Within r²SCAN, the neutral N vacancy in rock salt HfN (32-atom cell) is found to have an electronic density of states near the Fermi level (within about 0.4 eV) of 0.305 states/eV per atom.
Within LDA, orthorhombic NiGe(100) (5.3 Å film) is found to have an electronic density of states near the Fermi level (within about 0.2 eV) of 0.659 states/eV per atom.
Within PBE, a (100) surface slab of ordered Hf0.5Zr0.5Si (about 11 Å thick (on the ordered crystal's own axes), with Nb for the outermost Zr) is found to have an electronic density of states near the Fermi level (within about 0.2 eV) of 0.487 states/eV per atom.
A (010) surface slab of Ta2O5 (about 13 Å thick, with S for the outermost O) was studied in r²SCAN, where its work function Φ equals 4.34 eV.
Within PBEsol, a neutral H interstitial defect in beta-Co (27-atom cell) is found to have an electronic density of states near the Fermi level (within about 0.4 eV) of 1.104 states/eV per atom, a spin polarization around the Fermi energy of -60.50 %, a total spin moment per cell of 43.12 μB and a maximum atom-resolved spin moment of 1.650 μB.
Within HSE06@PBE, ordered ZnS0.5Se0.5 (P-4m2, tetragonal) (under +3% of biaxial strain in the (001) plane) is found to have a calculated widest gap in the density of states around EF of 2.326 eV and a calculated HOMO-LUMO gap of 2.326 eV.
Within r²SCAN, Cd substituting for Al in AlIn3N4 (P-43m) (1 in 4) is found to have a unit-cell edge length a of 4.879 angstrom, a doped-site bond distance d_avg, averaged over the 4 nearest neighbours of 2.243 angstrom and a relative change in volume per atom of 2.829 %.
Within HSEsol, PdCdO2(110) (Pmna, orthorhombic) (5.3 Å film) is found to have a VBM depth below vacuum of 6.22 eV.
Within PBEsol, MgGeTi2O6 (R3) is found to have a calculated widest gap in the density of states around EF of 1.561 eV and a calculated HOMO-LUMO gap of 1.557 eV.
Within LDA, a nanosheet of MoSeS (C2/m, monoclinic) (2 layers) is found to have a VBM depth below vacuum of 5.49 eV.
Within r2SCAN+D3(BJ), a Nb dopant on a Hf site (site 3 of 4) in ordered HfS0.5Se0.75Te0.75 (P3m1, trigonal) (1 in 12) is found to have a unit-cell edge length a of 3.766 angstrom, a unit-cell parameter c of 25.49 angstrom, a doped-site bond distance d_avg, averaged over the 6 nearest neighbours of 2.731 angstrom and a relative change in volume per atom of -1.190 %.
Within rVV10, a nanosheet of SnPbSe2Te (R3m, rhombohedral) (1 layer) is found to have a heat of formation of -0.20 eV per atom.
CuAl(10-10) (R-3m, rhombohedral) (7.1 Å film) was studied in PBEsol, where its E_surf equals 1.12 J m-2.
Within PBEsol, MnCoAlSi (F-43m) is found to have a lowest optical phonon frequency at Γ (imaginary shown as negative) of 248.8 cm-1.
Sn3Pb3Ge6Si8 (Pm) was studied in TPSS, where its calculated band gap equals 0.00 eV.
The (11-20) surface of CdZnTe2 (R3m) (6.6 Å film) was studied in PBE0@PBE, where its calculated min. direct gap equals 3.086 eV.